Simulation summary

Q: What does r²SCAN give for niobium gold carbide (Nb2AuC) (space group P6_3/mmc) (+2% biaxial strain in the (11-20) plane)?
A: The mean atomic volume is 15.3 Å3/atom.